Simulation summary

* partially F-terminated AlN(0001) (three F to every four top Al atoms), surface Al atom (bonded to 3 N, and to Cl of the adsorbate; 1.8 Å below the adsorbate-free surface's top heavy atom) beside intact adsorbed SiMe3Cl, 1.00 nm⁻² coverage: r2SCAN ΔSCF on r2SCAN+rVV10 geometries (remark: its lab check passed, but had no case like this; the slab has an unscreened polarization field; at best metastable, as a reacted form is lower; a bond of the surface opens) Al 2p3/2 XPS shift due to final-state effects, measured from the substrate's own peak 0.08 eV